First-principles data

crystal; case; theory; remark; BE(Ir 4f7/2) relative to the Fermi edge with single-line experimental calibration [eV]; XPS chemical shift of Ir 4f7/2 from the substrate component [eV]
clean (111) surface of iridium; "surface Ir atom (bonded to 9 Ir, and to N of the adsorbate; 0.1 Å above the adsorbate-free surface's top heavy atom) beside intact adsorbed N2O, surface coverage 0.98 nm⁻²"; PBEsol ΔSCF on r²SCAN+rVV10 geometries; at best metastable, as a reacted form is lower; 60.78; -0.03